| formula | space group | system | functional | E_vac − E_VBM [eV] |
|---|---|---|---|---|
| MnP4 | Cc | (110) surface, ending in half a plane of P over P and MnP, from the bulk band edges | DFT-r2SCAN | 5.07 |
| Fe2Rb8O7 | P21/c | (010) surface plane, terminated by Rb over Rb, O, FeO2, Rb, Rb, O, Rb, Rb, FeO2, O, Rb, Rb, Rb, Rb, O, FeO2, Rb and Rb, from the bulk band edges | DFT-HSE06 | 2.47 |
| Sc2Zr2O7 | C2/m | (110) surface, ending in O over O and Sc, from the bulk band edges | DFT-r2SCAN | 7.75 |
| BaNb2O3(PO4)2 | R-3c | (01-114) surface, ending in O over half a plane of O and O, from the bulk band edges | DFT-r2SCAN | 8.26 |
| MgB12C2 | Imma | (011) surface plane, terminated by 2 B over Mg, from the bulk band edges | DFT-r2SCAN | 5.41 |
| cristobalite-type BPO4 | - | (112) surface plane, terminated by a half-occupied layer of O over 2 O and BP, from the bulk band edges | DFT-r2SCAN | 10.52 |
| PdNiZnF6 | P-31c | (10-10) surface plane, terminated by a half-occupied layer of Pd2F4 over ZnNiF4, from the bulk band edges | r2SCAN+U | 7.68 |
| Ag6BaF12 | R-3m | (0001) surface plane, terminated by Ag6BaF12 over Ag6BaF12, from the bulk band edges | DFT-r2SCAN | 5.94 |
| CaMnSn | P4/nmm | (001) surface, ending in Ca over Sn, from the bulk band edges | DFT-HSE06 | 2.74 |
| LiSbF4 | P213 | (110) surface plane, terminated by F over Li, from the bulk band edges | DFT-r2SCAN | 8.07 |
| Mo2CaSrO8 | I-4m2 | (101) surface plane, terminated by Sr over 2 O, from the bulk band edges | DFT-HSE06 | 6.88 |
| BaCu(SeO3)2 | C2/c | (100) surface, ending in O over Se, from the bulk band edges | DFT-r2SCAN | 5.86 |